Compound  Functional  Binding of SO2 [kJ/mol]  Binding of N2O [kJ/mol]  Density [g/cm³]  Largest sphere that passes [Å]
Cd(pyrazine)[Pt(CN)4]  Ours   (PBE-D4)  65.2  34.1  1.81  3.7